In3GaSe4 (P3m1), -1.2% uniaxial strain along [1-100] by PBE+D3(BJ) → unit-cell parameter a 3.930 angstrom, cell parameter along the c axis 16.64 angstrom, density 5.407 g/cc, average nearest-neighbor distance ⟨dNN⟩ 2.607 angstrom, smallest first-neighbour distance of indium 2.625 angstrom, longest In bond length in the first coordination shell 2.789 angstrom